Calculations on LaMn2Si2N (Cmmm) (+1% uniaxial strain along [100]) with DFT-HSE06 yield a calculated band gap of 0.0 eV.
With HISS+SOC, we obtain for Pd2AuTe6 (P-31m) a calculated band gap of 0.0 eV.
Calculations on Chevrel-phase Mo3S4 (uniaxial [1-100] strain of -2.25%) with DFT-HSE06 yield a calculated band gap of 0.0 eV. When unstrained Mo3S4 (Mo6PbS8 type, R-3) is measured, the band gap is 0 eV (a metal, no gap).
Calculations on Ga2Al3PAs4 (Imm2) (on the lattice of In2Al3PAs4) with WC yield a calculated band gap of 0.7 eV.
With HSE12s+SOC, we obtain for Ta6FeP2 (P-62m, hexagonal) (under +1.12% shear between [1-100] and [11-20]) a calculated band gap of 0.0 eV.
Calculations on trigonal Se (P3_121, trigonal) (under +2.25% shear between [0001] and [1-100]) with GLLB-SC yield a calculated band gap of 2.0 eV. Experiment gives unstrained Se (hexagonal, P3121) a band gap of 1.74 eV (300 K).
With HISS, we obtain for Ni4BiSn2Sb (I4/mmm, tetragonal) a calculated band gap of 0.0 eV.
With DFT-HSE06, we obtain for ScCo2Si2 (I4/mmm, tetragonal) a calculated band gap of 0.0 eV.
With r2SCAN+D3(BJ), we obtain for Hf2TiSe4Te2 (Cm) a calculated band gap of 0.0 eV.
Calculations on NbAuGa (P-6m2, hexagonal) with HSEsol yield a calculated band gap of 0.0 eV.
Calculations on Fe3Pd8 (C2/m) with PBEsol+DMFT yield a calculated band gap of 0.0 eV.
With DFT (LDA), we obtain for Ge4SSeTe2 (P4/mmm, tetragonal) a calculated band gap of 0.0 eV.